Calculated properties

Formula; Case; Functional; Remark; Reaction enthalpy at 298 K [eV]
reaction 2 NiCp(NO)(g) + 3 AlI3(g) + 21/2 H2(g) → Ni2Al3(s) + 2 CpH(g) + 2 NH3(g) + 2 H2O(g) + 9 HI(g); -; CCSD(T) with measured sublimation enthalpies and rev-vdW-DF2's formation energy of the solid; -; -0.85
reaction TiF4(g) + 7/2 SiCl4(g) + 15/2 H2(g) → TiSi2(s) + SiHF3(g) + 1/2 SiF2(g) + 14 HCl(g); -; ωB97M(2) with measured sublimation enthalpies and rev-vdW-DF2's formation energy of the solid; the same calculation in ωB97M-V missed its lab check; 9.44
reaction Rh(EtCp)(chd)(g) + 69/4 O2(g) → Rh(s) + 13 CO2(g) + 17/2 H2O(g); chd: 1,3-cyclohexadiene; ωB97M-V with measured sublimation enthalpies; this method missed its lab check; -74.89
reaction Co(CO)₄(g) + 6 SiH₂I₂(g) → CoSi₂(s) + 4 SiHI₃(g) + 4 CO(g) + 4 H₂(g); -; ωB97M-V with measured sublimation enthalpies and rev-vdW-DF2's formation energy of the solid; this method missed its lab check; -1.63
reaction of W(CO)₆ gas with 12 H₂ gas to form solid tungsten, 3 C₂H₄(g) and 6 H₂O(g); -; ωB97M-V with measured sublimation enthalpies; this method missed its lab check; -4.59
conversion of 5 Ti(C₆H₆)₂ and 9 SiH₂I₂ gas molecules into one formula unit of solid Ti₅Si₃ plus 10 C₆H₆, 6 SiHI₃ and 6 H₂ in the gas phase; -; ωB97M(2) with measured sublimation enthalpies and rev-vdW-DF2's formation energy of the solid; the same calculation in ωB97M-V missed its lab check; -6.88
reaction Ni(EtCp)2(g) + 2 CH3OH(g) → Ni(s) + 2 HCHO(g) + 7 C2H2(g) + 4 H2(g); -; ωB97M(2) with measured sublimation enthalpies; the same calculation in ωB97M-V missed its lab check; 17.64
reaction Ru(acac)3(g) → Ru(s) + 9/2 C2H4(g) + 6 CO(g) + 3/2 H2(g); acac: acetylacetonate; ωB97M(2) with measured sublimation enthalpies; the same calculation in ωB97M-V missed its lab check; 6.94
reaction TaH3Cp2(g) + 2 SiH4(g) → TaSi2(s) + 5 C2H2(g) + 11/2 H2(g); -; ωB97M(2) with measured sublimation enthalpies and rev-vdW-DF2's formation energy of the solid; the same calculation in ωB97M-V missed its lab check; 9.31
the reaction MoO2(acac)2(g) + 4 HCOOH(g) → Mo(s) + 11 HCHO(g) + 3 CO(g); acac: acetylacetonate; ωB97M(2) with measured sublimation enthalpies; the same calculation in ωB97M-V missed its lab check; 12.92
the reaction 5 MoCl5(g) + 3 SiCl4(g) + 37/2 H2(g) → Mo5Si3(s) + 37 HCl(g); -; ωB97M(2) with measured sublimation enthalpies and rev-vdW-DF2's formation energy of the solid; the same calculation in ωB97M-V missed its lab check; 2.47
the reaction Mo(CO)6(g) + 4 Si2Cl6(g) → MoSi2(s) + 6 SiCl4(g) + 6 CO(g); -; CCSD(T) with measured sublimation enthalpies and rev-vdW-DF2's formation energy of the solid; -; 0.17
reaction Ir(C2H4)2Cp(g) + 9/8 NH3(g) → Ir(s) + 7/8 CpH(g) + 7/4 C2H4(g) + 9/8 HCN(g) + 3/2 H2(g); -; ωB97M(2) with measured sublimation enthalpies; the same calculation in ωB97M-V missed its lab check; 2.70
the reaction 7/3 AlH3(N(CH3)3)(g) + 1/3 [CuI]3(g) → CuAl2(s) + 1/3 AlI3(g) + 7/3 N(CH3)3(g) + 7/2 H2(g); -; CCSD(T) with measured sublimation enthalpies and rev-vdW-DF2's formation energy of the solid; -; -0.69
reaction Ti(C₆H₆)₂(g) + SiCl₄(g) + 2 H₂(g) → TiSi(s) + 2 C₆H₆(g) + 4 HCl(g); -; ωB97M(2) with measured sublimation enthalpies and rev-vdW-DF2's formation energy of the solid; the same calculation in ωB97M-V missed its lab check; 1.37
reaction Co(EtCp)2(g) + 5 HCHO(g) → Co(s) + 2 cyclo[C(CHCH3)CHCHCHCH](g) + 5 CO(g) + 6 H2(g); -; ωB97M(2) with measured sublimation enthalpies; the same calculation in ωB97M-V missed its lab check; 3.34
reaction 1/2 [Al(N(CH3)2)3]2(g) + 1/2 [Cu(Me-amd)]2(g) → Cu(s) + Al(N(CH3)2)2(Me-amd)(g) + CH3NCH2(g) + 1/2 H2(g); Me-amd: N,N'-dimethylacetamidinate; ωB97M-V with measured sublimation enthalpies; this method missed its lab check; 0.53
reaction NiCp(NO)(g) + 4 SiH2I2(g) → NiSi2(s) + CpH(g) + 2 SiI4(g) + 7/2 H2(g) + NO(g); -; CCSD(T) with measured sublimation enthalpies and rev-vdW-DF2's formation energy of the solid; -; -0.73
the reaction Cu(P(CH3)3)(acac)(g) + [AlI3]2(g) + 2 H2(g) → CuAl(s) + Al(acac)I2(g) + P(CH3)3(g) + 4 HI(g); acac: acetylacetonate; ωB97M(2) with measured sublimation enthalpies and rev-vdW-DF2's formation energy of the solid; the same calculation in ωB97M-V missed its lab check; 2.27
3 MoBr₄(g) + 13 SiCl₄(g) + 8 H₂(g) → Mo₃Si(s) + 12 SiBrCl₃(g) + 16 HCl(g); -; ωB97M(2) with measured sublimation enthalpies and rev-vdW-DF2's formation energy of the solid; the same calculation in ωB97M-V missed its lab check; 2.64
reaction Ru(acac)2(CO)2(g) + Al(C2H5)3(g) → RuAl(s) + 3/2 CHCCCH(g) + 3 C2H4(g) + 6 CO(g) + 7 H2(g); acac: acetylacetonate; ωB97M(2) with measured sublimation enthalpies and rev-vdW-DF2's formation energy of the solid; the same calculation in ωB97M-V missed its lab check; 13.54
reaction Ti(CH3CH(CH3)O)4(g) + 5 AlH(CH3)2(g) → TiAl(s) + 4 Al(CH3CH(CH3)O)(CH3)2(g) + 3/2 H2(g) + 2 CH4(g); -; ωB97M(2) with measured sublimation enthalpies and rev-vdW-DF2's formation energy of the solid; the same calculation in ωB97M-V missed its lab check; -3.78